r2SCAN predicts that MgZnO2:Mo (space group Pmc2₁) with Mo substituting 12.5% of Zn, [Mo_Zn] = 2.6×10²¹ cm⁻³ (ordered alloy, periodic array of neutral dopants, at the undoped r2SCAN lattice, site symmetry m) (remark: not checked against measurements; the host is distorted throughout the cell; another form is close in energy, and other methods may prefer it) has a mean NN distance d_NN of Mo of 2.021 angstrom, a shortest Mo nearest-neighbor distance of 1.896 angstrom, a longest Mo nearest-neighbor bond length of 2.197 angstrom, a Mo off-center displacement of 0.31 angstrom, a magnetic moment per dopant atom of 2 Bohr magnetons and an average first-shell distance around the replaced atom in the undoped lattice of 1.982 angstrom.